First-principles data

compound  case  theory  remark  log10 of the pre-exponential factor for the reaction from the adsorbed state in s⁻¹ at 250 °C  lg(k/s⁻¹) for the reaction starting from the adsorbed state, 250 °C
a-SiO2 slab with 4.1 surface OH per nm²  reaction O-H* + Ru(PhEt)(Et-chd) → O-Ru(PhEt)(Et-chd·H)* (Ru(PhEt)(Et-chd) = (1-ethyl-1,4-cyclohexadiene)(ethylbenzene)ruthenium) at a full inhibitor layer of trimethoxy(propyl)silane (bound by Si(nPr)(OMe)3 + H* → SiC5H13O2* + CH4O; 2.8 per nm²), 1.45 nm² cell, gas at 10 Pa  transition-state theory on r2SCAN+rVV10  not checked against measurements; a structure isn't fully relaxed; crowded by its periodic images; from a constrained structure, not a true saddle; one patch of a glass that a learned potential made; the slab has a lower form; with estimated vibrations  13.0  -45.3